Calculated properties

Al3PAs2 in No. 119 by DFT (PBEsol) -> polycrystalline transverse sound velocity 3.554 km/s, Debye temperature (elastic) 419.9 K
uranium palladium carbide (U2PdC2) in No. 139 by DFT-LDA -> polycrystalline transverse sound velocity 1.780 km/s, Debye temperature (elastic) 244.7 K
chromium platinum gold phosphide (CrPt4AuP) in No. 123, on the lattice of CrPt4CoP by DFT (PBEsol) -> polycrystalline transverse sound velocity 2.211 km/s, Debye temperature (elastic) 307.8 K
Sc3Cu4 intermetallic in No. 139 by DFT (PBEsol) -> polycrystalline transverse sound velocity 2.615 km/s, Debye temperature (elastic) 346.2 K
VMnFeGa intermetallic in No. 215 by SevenNet-0 (machine-learned potential) -> polycrystalline transverse sound velocity 2.278 km/s, Debye temperature (elastic) 336.1 K
Pt2Cu2Mn intermetallic in No. 166 by DFT (PBEsol) (remark: not the ground state) -> polycrystalline transverse sound velocity 2.304 km/s, Debye temperature (elastic) 323.6 K
silver(I) selenide in No. 63 by DFT (PBEsol) -> polycrystalline transverse sound velocity 1.132 km/s, Debye temperature (elastic) 136.0 K [experiment: Ag2Se (P212121): Debye temperature 141 K (298 K)]
Pb3Sn2Se2Te3 in No. 12 by r2SCAN meta-GGA -> polycrystalline transverse sound velocity 1.962 km/s, Debye temperature (elastic) 205.0 K
InGeTe2 in No. 74 by PET-MAD-S 1.6 (machine-learned potential) -> polycrystalline transverse sound velocity 1.968 km/s, Debye temperature (elastic) 213.3 K
TaIr intermetallic in No. 63 by HSE03 -> polycrystalline transverse sound velocity 2.478 km/s, Debye temperature (elastic) 325.4 K
thallium yttrium bismuth sulfide (Tl2YBiS4) in No. 10 by DFT (PBEsol) -> polycrystalline transverse sound velocity 1.981 km/s, Debye temperature (elastic) 222.6 K
hafnium titanium zirconium oxide (HfTiZr2O2) in No. 1 by MACE-MPA-0 (machine-learned potential) -> polycrystalline transverse sound velocity 2.999 km/s, Debye temperature (elastic) 405.3 K
Ga2AsP in No. 26 by GAM -> polycrystalline transverse sound velocity 3.223 km/s, Debye temperature (elastic) 374.4 K
CoPd3 intermetallic in No. 194 by DFT (PBEsol) -> polycrystalline transverse sound velocity 2.211 km/s, Debye temperature (elastic) 309.9 K
Cr3FeCo4 intermetallic in No. 139 by DFT (PBEsol) (remark: doubtful) -> polycrystalline transverse sound velocity 4.111 km/s, Debye temperature (elastic) 622.7 K
Nb2W2CN2 in P1 by PET-MAD-S 1.6 (machine-learned potential) -> polycrystalline transverse sound velocity 3.005 km/s, Debye temperature (elastic) 442.8 K
CsPH in No. 12 by DFT (PBEsol) -> polycrystalline transverse sound velocity 1.349 km/s, Debye temperature (elastic) 151.6 K
RbAg2AuS2 in C2/c by MACE-MPA-0 (machine-learned potential) -> polycrystalline transverse sound velocity 0.942 km/s, Debye temperature (elastic) 100.1 K
lanthanum nickel manganese silicide (La2Ni3MnSi4) in No. 115 by r2SCAN meta-GGA -> polycrystalline transverse sound velocity 3.221 km/s, Debye temperature (elastic) 417.8 K
TiGeO4 in I-4 by HSE06 hybrid DFT (remark: doubtful: two programs disagree under PBEsol) -> polycrystalline transverse sound velocity 2.408 km/s
Ba2Cu2Cd2S5 in C2/m by r2SCAN meta-GGA -> polycrystalline transverse sound velocity 2.141 km/s, Debye temperature (elastic) 249.7 K
indium aluminum antimonide (InAl2Sb3) in No. 44 by DFT (PBEsol) -> polycrystalline transverse sound velocity 2.332 km/s, Debye temperature (elastic) 246.3 K
Eu4MgIn3 intermetallic in No. 166 by r2SCAN meta-GGA -> polycrystalline transverse sound velocity 1.696 km/s, Debye temperature (elastic) 178.8 K
potassium mercury selenide (K2HgSe2) in No. 12 by DFT (PBEsol) -> polycrystalline transverse sound velocity 0.998 km/s, Debye temperature (elastic) 100.2 K